Simulation summary

GdBiO3 (space group R-3), at 300 K
functional: DFT (r2SCAN)
lattice contribution to the thermal conductivity: 3.2 W/m·K
lattice contribution to thermal conductivity in the isotopically pure limit: 3.2 W/m·K
lattice thermal conductivity including grain-boundary scattering (100 nm grains): 2.4 W/m·K
thermal diffusivity of the lattice: 1.4 mm²/s
C$_{V}$/V: 2.24 MJ/(m³ K)
heat-capacity-weighted anharmonic phonon linewidth as a percentage of frequency: 4.5

Na$_{2}$In$_{2}$SiS$_{6}$ (space group No. 9)
functional: DFT (r2SCAN)
remark: signs depend on the cell's orientation
Pockels tensor component r$_{42}$: -0.79 pm/V
Pockels tensor component r$_{13}$: -0.78 pm/V
Pockels tensor component r$_{62}$: -0.08 pm/V
Pockels tensor component r$_{21}$: 0.03 pm/V

Sr$_{2}$CaP$_{2}$ (space group No. 36), negative charge carriers (e⁻)
functional: r2SCAN with spin–orbit coupling
S at carrier concentration 1e+18 cm⁻³ and T = 900 K: -592 μV K⁻¹
S at carrier concentration 1e+19 cm⁻³ and T = 900 K: -396 μV K⁻¹
S at carrier concentration 1e+20 cm⁻³ and T = 900 K: -219 μV K⁻¹
S at carrier concentration 1e+21 cm⁻³ and T = 900 K: -104 μV K⁻¹

low-temperature phase MnBi
functional: DFT (r2SCAN)
one-dimensional rms displacement of Mn atoms at 0 K: 0.049 Å
one-dimensional rms displacement of Bi atoms at 0 K: 0.036 Å

Ba$_{2}$Ru$_{3}$O$_{10}$ (space group No. 12), at 300 K
functional: DFT (r2SCAN)
50% thermal conductivity accumulation frequency at 100 nm grain size: 64 cm-1
90% thermal conductivity accumulation frequency at 100 nm grain size: 310 cm-1

La6FeGe2S14 (space group P3)
functional: DFT (r2SCAN)
La-projected ⟨ω$_{ph}$⟩: 107 cm-1
Fe-projected ⟨ω$_{ph}$⟩: 126 cm-1
Ge-projected ⟨ω$_{ph}$⟩: 213 cm-1
S-projected ⟨ω$_{ph}$⟩: 228 cm-1

NaCl-type BaSe
functional: r2SCAN and r2SCAN+rVV10
ε(0): 11.9
measured: static permittivity = 10.7

Mg3Ti2O7 (space group Cmc21)
functional: DFT (r2SCAN)
Mg-projected ⟨ω$_{ph}$⟩: 301 cm-1
Ti-projected ⟨ω$_{ph}$⟩: 313 cm-1
O-projected ⟨ω$_{ph}$⟩: 441 cm-1

RbH$_{3}$P$_{2}$O$_{6}$ (space group No. 2)
functional: DFT (r2SCAN)
average on-site harmonic force constant for rubidium: 24 N/m
average on-site harmonic force constant for hydrogen: 155 N/m
average on-site harmonic force constant for phosphorus: 934 N/m
average on-site harmonic force constant for oxygen: 382 N/m

MnO$_{2}$ (space group No. 87), at 600 K
functional: r2SCAN+U
median speed of heat-carrying phonons along the highest-κ direction: 4.1 km s⁻¹
median relaxation time of heat-carrying phonons along the highest-κ direction: 7.1 ps

TlNbOBr$_{4}$ (space group No. 5)
functional: DFT (r2SCAN)
remark: signs depend on the cell's orientation
nonlinear optical coefficient d$_{23}$: -23.6 pm/V
nonlinear optical coefficient d$_{22}$: -16.8 pm/V
nonlinear optical coefficient d$_{16}$: -8.00 pm/V
nonlinear optical coefficient d$_{14}$: 5.44 pm/V

La3AgSiSe7 (space group P63), at 600 K
functional: DFT (r2SCAN)
median free path of the heat carriers: 12 nm
median v$_{g}$ of heat-carrying phonons: 2.0 km s⁻¹
median lifetime of heat-carrying phonons: 6.3 ps

Li$_{2}$(BF$_{4}$)F (space group No. 141), negative charge carriers (e⁻)
functional: r2SCAN with spin–orbit coupling
S at carrier concentration 1e+18 cm⁻³ and T = 300 K: -450 μV K⁻¹
S at carrier concentration 1e+19 cm⁻³ and T = 300 K: -256 μV K⁻¹
S at carrier concentration 1e+20 cm⁻³ and T = 300 K: -94 μV K⁻¹
S at carrier concentration 1e+21 cm⁻³ and T = 300 K: -22 μV K⁻¹

ilmenite NaSbO3 (space group R-3), at 300 K
functional: DFT (r2SCAN)
κ$_{lat}$ (a axis): 12 W/m·K
lattice contribution to the b-axis thermal conductivity: 12 W/m·K
c-axis lattice thermal conductivity: 3.1 W/m·K

Ce$_{2}$N$_{2}$Se (space group No. 164), at 300 K
functional: DFT (r2SCAN)
κ$_{lat}$ (a axis): 14 W/m·K
lattice contribution to the b-axis thermal conductivity: 14 W/m·K
c-axis lattice thermal conductivity: 9.1 W/m·K

MgAl$_{2}$TeSe$_{3}$ (space group No. 1)
functional: r2SCAN+rVV10
specific isochoric heat capacity c$_{v}$ at T = 298 K: 0.358 kJ/(kg K)